Computed values

PBE+rVV10L predicts that a nanosheet of 1T-titanium diselenide (3-layer) has a WF of 5.4 eV.